{"compound": "Si(100)-(2×1), with one OH and one H on each dimer, and every OH on the same side of the row", "system": "O atom (in CH2O2; bonded to H and C) of reacted HCOOH (inserted into a surface Si-Si bond), coverage 0.85 per nm²", "method": "r²SCAN ΔSCF on r²SCAN+rVV10 geometries", "remark": "other products may be lower", "O 1s BE (vs. E_vac of the adsorbate-free surface, one-point calibration to experiment) [eV]": 537.46}
{"compound": "reaction NCHO* + O* → NCO* + OH* on the Cu(111) surface", "method": "harmonic transition-state theory on RPBE//rev-vdW-DF2", "log10 of the forward rate constant in s⁻¹ at 200 °C, per site at unit coverages": 3.8, "log10 of the forward rate constant in s⁻¹ at 300 °C, per site at unit coverages": 5.5, "log10 of the forward rate constant in s⁻¹ at 400 °C, per site at unit coverages": 6.7, "log10 of the backward rate constant in site⁻¹ s⁻¹ at 300 °C and unit coverages": -6.6}
{"compound": "gaseous RuCl2", "system": "name: ruthenium dichloride", "method": "B2GP-PLYP-D3(BJ)//ωB97X-D3(BJ)", "remark": "not checked against measurements", "vertical ionization energy [eV]": 9.98, "adiabatic ionization energy [eV]": 9.64, "electron affinity at the fixed neutral geometry [eV]": 2.61, "adiabatic electron affinity EA_ad [eV]": 2.67, "vertical detachment energy of the anion [eV]": 2.74}
{"compound": "first intermediate in the aqueous cleavage of the Si-H bond of Si(GeH3)2F-H (a cluster model of SiGe) by HF2⁻", "system": "3 further explicit waters, etchant at 1 mol/L, associative path; at this point: adduct", "method": "ωB97M-V/SMD//B3LYP-D4", "WBI(Si–H_leaving)": 0.91, "IAO charge on the central Si atom [e]": 0.88, "IAO charge on the leaving H [e]": -0.17}
{"compound": "polar orthorhombic HfO₂ (space group 29) with a cation-site Si fraction of 6.25%", "system": "(001) film, -3% biaxial strain, Hf₃₀Si₂O₆₄ SQS cell, single domain, axis 1 = long axis, axis 3 ∥ P (fluorite reference)", "method": "r²SCAN", "remark": "not checked against measurements", "e31 [C m⁻²]": -0.92, "e32 [C m⁻²]": -1.60, "e15 [C m⁻²]": 0.00, "e24 [C m⁻²]": 0.84}
{"compound": "BN* dissociation to B* and N* on the Co/Si-terminated CoSi(100) surface", "method": "harmonic transition-state theory on RPBE//rev-vdW-DF2", "remark": "the saddle has no imaginary mode on a rigid slab", "200 °C forward rate constant, log10(k/s⁻¹)": -6.5, "300 °C forward rate constant, log10(k/s⁻¹)": -3.2, "400 °C forward rate constant, log10(k/s⁻¹)": -0.8, "log10 of the backward rate constant in site⁻¹ s⁻¹ at 300 °C and unit coverages": 10.0}
{"compound": "GaN", "system": "Fe–vacancy defect pair (Fe(Ga)–V(Ga)), charge -2, spin 3, about C1 symmetry, nucleus: Ga with 4 N at 1.90 to 1.96 Å, 3.17 Å from the atom with the most spin", "method": "HSE06", "remark": "the isotropic part lacks core polarization", "⁶⁹Ga isotropic hyperfine coupling [MHz]": -9.82, "Ga-69 dipolar hyperfine constant A_dip (A∥ = A_iso + 2A_dip) [MHz]": 1.12}
{"compound": "CuAu-I Ga₀.₅Al₀.₅As", "system": "Cd-for-Al substitution, alloy with ordered site occupancies", "method": "HSE06", "remark": "not checked against measurements", "q_max (stable charge states) [e]": 0.00, "lowest thermodynamically stable charge state [e]": -1}
{"compound": "gaseous Mo(C6H6)", "system": "name: (benzene)molybdenum", "method": "ωB97M-V//ωB97X-D3(BJ)", "remark": "not checked against measurements", "vertical ionization energy [eV]": 5.89, "adiabatic ionization energy [eV]": 5.89, "electron affinity at the fixed neutral geometry [eV]": 0.29, "adiabatic electron affinity EA_ad [eV]": 0.35, "vertical detachment energy of the anion [eV]": 0.31}
{"compound": "5-atom Cu cluster on bare bixbyite In2O3(111)", "system": "lowest total energy among the structures sampled, no cluster-surface reaction", "method": "PBEsol", "remark": "the same calculation in r2SCAN+rVV10 missed its lab check", "E_b = [n E_adatom/slab − E_cluster/slab − (n − 1) E_slab]/n [eV]": 0.00, "energy required to detach a single atom from the cluster onto the bare surface as an isolated adatom [eV]": -0.16, "E/atom above the bulk metal [eV]": 1.05, "cohesive energy per atom of the adsorbed cluster, including its bonding to the surface, vs. free atoms (positive = bound) [eV]": 3.03}
{"compound": "one Pt atom on free-standing monolayer h-BN with a single B vacancy, at 4% biaxial tension", "system": "where it lands, in a periodic sheet of 71 atoms", "method": "HSE06+rVV10 on r²SCAN+rVV10 geometries", "absolute HOMO level on the vacuum scale, atom side [eV]": -5.20, "LUMO level, with the atom-side vacuum level as zero [eV]": -3.62}
{"compound": "oxygen vacancy near the a-HfO₂/a-Al₂O₃ interface", "system": "5.5 Å into the amorphous HfO2 from interface 1, total charge 0, reaction: the O vacancy + H2 → 2 H on its cations", "method": "RPBE", "remark": "one path at one site in one model; may include a change elsewhere in the stack; not checked against measurements", "final-state energy, E_FS, with the bare neutral site and H₂ in the gas phase as the energy zero [eV]": -0.91}
{"compound": "dissociation of adsorbed Si₂H₆ into 2 adsorbed SiH₃ on Mo(110) at a F precoverage of 10.7 nm⁻²", "system": "periodic surface cell of 1.12 square nanometres", "method": "rev-vdW-DF2", "remark": "not checked against measurements; the layer rearranges into a higher form than its reference, and a lower one may exist; an adsorbed state may be short-lived; it may split as it lands; the layer has a lower arrangement that the search missed", "Δ_rE for separately adsorbed species [eV]": -3.04}
{"compound": "two-atom system of uncharged Zn and Sr in free space", "system": "lowest state found, a positive value means Sr is the positive end of the dipole", "method": "scalar-relativistic r²SCAN", "dipole at 2 Å internuclear separation [D]": 1.72, "dipole at 2.2 Å internuclear separation [D]": 1.87, "dipole at 2.4 Å internuclear separation [D]": 2.21, "dipole at 2.6 Å internuclear separation [D]": 2.65, "dipole at 2.8 Å internuclear separation [D]": -0.99, "dipole at 3 Å internuclear separation [D]": -0.65}
{"compound": "third transition state in the aqueous cleavage of the Si-N bond of Si(NH2)F2-N(SiH3)2 (a cluster model of silicon nitride) by acid hydrolysis with H3O⁺", "system": "3 further explicit waters, etchant at 1 mol/L, associative path; at this point: H transfer", "method": "ωB97M-V/SMD//B3LYP-D4", "WBI(Si–N_leaving)": 0.61, "IAO charge on the central Si atom [e]": 1.92, "IAO charge on the leaving N [e]": -1.21}
{"compound": "In-Zn-O in the amorphous phase (In:Zn at. ratio 1:2)", "system": "In atom (bonded to 6 O at 2.08 to 2.37 Å), quenched sample no. 2, free of defects", "method": "HSE06 on r²SCAN geometries", "remark": "such values missed their lab check, which had only other elements; a learned potential made the glass", "¹¹⁵In quadrupolar coupling constant C_Q [MHz]": 268}
{"compound": "an extra K atom in organosilicate glass (SiCOH) with one methyl group to three Si", "system": "charge +1, mean over cells", "method": "r²SCAN", "remark": "the glass is a bond-switching model", "q_Bader(K) at the starting point of migration [e]": 0.92, "initial-state total magnetic moment for migration [Bohr magnetons]": 0, "first-neighbor distance of K at the starting point of the migration path [Å]": 2.77, "network deformation energy of the glass in the initial configuration of the diffusion hop [eV]": 0.26}
{"compound": "bare m-HfO₂(1̄11) surface", "system": "ordered monolayer of the sulfonic acid C6H6O3S (R-SO3H → RSO3* + H*, R = phenyl, H* on a surface anion), 4.58 molecules per square nanometre, with 2 in the computational cell", "method": "optB88-vdW on rev-vdW-DF2 geometries", "remark": "this kind of calculation missed its lab check; such changes were mostly too negative", "work function shift relative to the uncoated surface, from the vacuum potential step in the absence of band bending [eV]": -1.64}
{"compound": "amorphous In-Ga-Zn oxide (In:Ga:Zn = 2:1:2)", "system": "12 O atoms (those within 4 Å of the defect) at an O vacancy (charge 0; the missing O was bonded to 2 In, 1 Ga and 1 Zn; nearest metals Zn at 1.5 Å, In at 1.9 Å, Ga at 2.5 Å, In at 2.6 Å and Zn at 3.1 Å)", "method": "r²SCAN", "remark": "not checked against measurements; a learned potential made the glass", "initial-state ⟨E_B(defect) − E_B(no defect)⟩ for the O 1s level of the same atoms [eV]": 0.03}
{"compound": "a 3-atom Al cluster on bare GaAs(110)", "system": "lowest form found, unreacted with the surface", "method": "r²SCAN+rVV10", "remark": "this method missed its lab check; the flat form isn't level", "E_b = [n E_adatom/slab − E_cluster/slab − (n − 1) E_slab]/n [eV]": 0.47, "energy required to detach a single atom from the cluster onto the bare surface as an isolated adatom [eV]": 0.85, "E/atom above the bulk metal [eV]": 0.96, "cohesive energy per atom of the adsorbed cluster, including its bonding to the surface, vs. free atoms (positive = bound) [eV]": 2.78}
{"compound": "a free-standing (010) film of 6 cation layers cut from monoclinic (P21/c) Hf0.5Zr0.5O2", "system": "Hf and Zr in alternate planes, with 2 HF taken up on each face per 27 Å² cell", "method": "one-shot HSE06 on r²SCAN+rVV10 orbitals and geometries", "remark": "not checked against measurements; sensitive to the arrangement of H; the k-mesh can miss a band edge", "EA (bulk band edge, mean of both faces) [eV]": 2.87}
{"compound": "gaseous Fe(CO)(NO)⁺", "system": "triplet, cation of: carbonyl(nitrosyl)iron", "method": "ωB97X-D3(BJ)", "remark": "a ground state's spin is unsure", "Hirshfeld partial charge on iron [e]": 0.58, "charge on the carbonyl ligand from Hirshfeld population analysis [e]": 0.28, "Hirshfeld charge on the nitrosyl ligand [e]": 0.14, "Fe Hirshfeld spin population": 2.95, "Hirshfeld fragment spin population ρ_spin of the carbonyl ligand": 0.04, "Hirshfeld spin population on the nitrosyl ligand": -0.98}
{"compound": "pristine Ru(0001)", "system": "Al atom (bonded to O and 2 C, and to 3 Ru of the surface) of intact adsorbed AlMe2(OiPr), surface concentration Γ = 0.99 nm⁻²", "method": "RPBE ΔSCF on r²SCAN+rVV10 geometries", "remark": "not checked against measurements; at best metastable, as a reacted form is lower", "core-level Al 2p3/2 binding-energy shift (relative to Al bonded to O and 2 C in gaseous AlMe2(OiPr), after adding the adsorbate-free surface's work function) [eV]": -1.62}
{"compound": "V₃B₄", "space_group": "Immm", "method": "PBEsol + Boltzmann transport", "remark": "the same calculation in r2SCAN missed its lab check", "ρ_ph along the a axis at 673 K [uOhm cm]": 23.1, "phonon-limited electrical resistivity along b at 673 K [uOhm cm]": 30.1, "phonon-limited electrical resistivity along c at 673 K [uOhm cm]": 28.6, "direction-averaged phonon-limited resistivity at 673 K [uOhm cm]": 26.9}